formula; space group; system; observed; method; remark; result
ThTiGe3; P6_3/mmc, hexagonal; -; -; DFT-r2SCAN; -; "adhesion energy per unit area on MgO(001) from r2SCAN DFT 0.44 J/m2; γ_int with MgO(001) (r²SCAN) 1.76 J/m2; r2SCAN adhesion-to-cohesion ratio on the (001) surface of MgO 0.20"
AlInAs2(001) [zincblende (100)] grown on Li3TaO4(001); -; -; -; r2SCAN+rVV10; -; "ideal work of separation 0.853 J/m2; minimum interfacial distance 2.15 Å; interface dipole Δ 0.557 eV"
CaZrO3/LaAl0.5Sc0.5O3 on SrTiO3(001); -; -; -; a dielectric-dependent hybrid with spin–orbit coupling; this method failed a lab check: barrier for electrons; conduction band step from CaZrO3 to LaAl0.5Sc0.5O3 0.660 eV
film of HfIr3(100) on BaSb2O6(10-12), lattice match 2; -; -; -; r2SCAN+rVV10 with HSE06 band edges; this method failed a lab check: a barrier's change between two metals on one substrate; "φBn 0.220 eV; φBp 4.65 eV"
Tl(0001)/La2SiO5(100) stack; -; -; -; r2SCAN+rVV10 with HSE06 band edges; -; φBn 2.53 eV
P-3m1 BaMg2Bi2(10-11) on Pmc21 ScAlN2(100) [wurtzite (11-20)]; -; -; -; r2SCAN+rVV10; -; "ideal work of separation 1.03 J/m2; minimum interfacial distance 2.05 Å; interface dipole Δ 0.693 eV"
cubic C(111) grown on ZnSiO3(100); -; -; -; r2SCAN+rVV10; -; minimum interfacial distance 1.42 Å
Mo0.5W0.5S2/PbFI van der Waals heterostructure; -; -; -; r2SCAN+rVV10 with HSE06 band edges; -; conduction band step from PbFI to Mo0.5W0.5S2 0.173 eV
MgCu2(100) grown on Ti(0001), lattice match 2; -; -; -; r2SCAN+rVV10; -; "ideal work of separation 3.45 J/m2; minimum interfacial distance 2.50 Å; contact potential difference -0.471 eV"
rock-salt CaO; Fm-3m; -; density 3.32 g/cm³ (lime, cubic), cohesive energy 5.5 eV per atom (from formation heats); r2SCAN+rVV10; -; "ρ 3.41 g/cm^3; formation energy with respect to competing phases -976 meV atom⁻¹; crystal binding energy relative to isolated atoms 5.81 eV/atom"
NiGe(001) grown on CuAu3(100); -; -; -; r2SCAN+rVV10; -; "ideal work of separation 2.51 J/m2; minimum interfacial distance 2.34 Å; contact potential difference -0.502 eV"
anti-CdI2-type tantalum hemicarbide; -; -; -; r2SCAN+rVV10; -; "W_adh with MgO(001) (DFT, r²SCAN+rVV10) 1.25 J/m2; r2SCAN+rVV10 interface energy with MgO(001) 3.03 J/m2; wetting ratio Wad/2γ with MgO(001) (r²SCAN+rVV10) 0.21"
P212121 BaGeO3(001) on I-42m Cu2ZnSiTe4(001); -; -; -; r2SCAN+rVV10 with HSE06 band edges; -; "valence band step from Cu2ZnSiTe4 to BaGeO3 -3.38 eV; conduction band step from Cu2ZnSiTe4 to BaGeO3 1.24 eV"
film of Sn(110) on SrZnF4(101); -; -; -; r2SCAN+rVV10 with HSE06 band edges; this method failed a lab check: a barrier's change between two metals on one substrate; "φBn 2.61 eV; φBp 5.05 eV"
I-42d MgGeAs2(110) on Fm-3m K2PtCl6(100); -; -; -; r2SCAN+rVV10 with HSE06 band edges; -; "valence band step from K2PtCl6 to MgGeAs2 2.52 eV; conduction band step from K2PtCl6 to MgGeAs2 1.11 eV"
GaP/AlAs on GaAs0.75P0.25(001); -; -; -; HSE06 with spin–orbit coupling; -; "conduction band step from GaP to AlAs -0.0568 eV; valence band step from AlAs to GaP 0.190 eV; calculated band gap Eg of GaP 1.76 eV; calculated band gap Eg of AlAs 1.89 eV"
AlAsP (68.75% P)–AlAsP (37.5% P) heterointerface, pseudomorphic on GaAs(110); -; -; -; HSE06 with spin–orbit coupling; -; "conduction band step from AlAs0.3125P0.6875 to AlAs0.625P0.375 0.0891 eV; valence band step from AlAs0.625P0.375 to AlAs0.3125P0.6875 -0.0887 eV; calculated band gap Eg of AlAs0.3125P0.6875 1.99 eV; calculated band gap Eg of AlAs0.625P0.375 1.99 eV"
Sb2S3(100)/SnS(100) heterointerface; -; -; -; r2SCAN+rVV10 with HSE06 band edges; -; "valence band step from SnS to Sb2S3 -1.02 eV; conduction band step from SnS to Sb2S3 -0.465 eV"
YThN2; P4/mmm, tetragonal; -; -; DFT-r2SCAN; the crystal is unstable; energy released on reaction with solid Cu 0.08 eV per Cu atom
Cu3VSe4(110)/Si(100) heterointerface, lattice match 3; -; -; -; r2SCAN+rVV10 with HSE06 band edges; -; "valence band step from Si to Cu3VSe4 -0.542 eV; conduction band step from Si to Cu3VSe4 0.0394 eV"
AgI(111)B grown on PtS2(0001); -; -; -; r2SCAN+rVV10; -; "ideal work of separation 0.240 J/m2; minimum interfacial distance 2.54 Å; interface dipole Δ 0.711 eV"
Bi4Se3(0001) grown on CdSnAs2(110); -; -; -; r2SCAN+rVV10; this method failed a lab check: work of separation; ideal work of separation 0.354 J/m2
Fm-3m Rb2O(110) on Pm-3m SrTiO3(100), fit 3; -; -; -; r2SCAN+rVV10; -; "ideal work of separation 2.11 J/m2; minimum interfacial distance 1.80 Å; interface dipole Δ -3.48 eV"
P-3m1 Nd2O3(0001) on C2/c BiVO4(110); -; -; -; r2SCAN+rVV10; -; "ideal work of separation 1.02 J/m2; minimum interfacial distance 2.12 Å; interface dipole Δ 0.347 eV"
PbSnO3–BaSn0.25Ti0.75O3 heterointerface, pseudomorphic on PbSnO3(001); -; -; -; a dielectric-dependent hybrid with spin–orbit coupling; -; "valence band step from BaSn0.25Ti0.75O3 to PbSnO3 0.578 eV; calculated band gap Eg of PbSnO3 3.00 eV; calculated band gap Eg of BaSn0.25Ti0.75O3 3.43 eV"
Sr2ZnN2(001) grown on InGaSb2(001) [zincblende (100)]; -; -; -; r2SCAN+rVV10; -; "ideal work of separation 1.10 J/m2; minimum interfacial distance 1.86 Å; interface dipole Δ -2.79 eV"
Au(100) grown on CdTe(100); -; -; -; r2SCAN+rVV10; this method failed a lab check: work of separation; ideal work of separation 1.37 J/m2
Na(110) grown on TaSe3(10-1); -; -; -; r2SCAN+rVV10; -; "ideal work of separation 1.14 J/m2; minimum interfacial distance 2.79 Å; contact potential difference -2.36 eV"
Cmcm InBr(110) on I-42d CuGaSe2(110); -; -; -; r2SCAN+rVV10; -; "ideal work of separation 0.430 J/m2; minimum interfacial distance 2.42 Å; interface dipole Δ -0.741 eV"
NdAu2Al2; P4/nmm; (103) surface; -; DFT-r2SCAN; -; electron work function 4.02 eV
ScSi(010) grown on Zr2N2S(0001); -; -; -; r2SCAN+rVV10; this method failed a lab check: work of separation; ideal work of separation 1.51 J/m2
AlGaN (18.75% Al)–In0.25Al0.3125Ga0.4375N heterointerface, pseudomorphic on Al0.1875Ga0.8125N(10−10); -; -; -; HSE06 with spin–orbit coupling; this method failed a lab check: barrier for holes; valence band step from In0.25Al0.3125Ga0.4375N to Al0.1875Ga0.8125N -0.0822 eV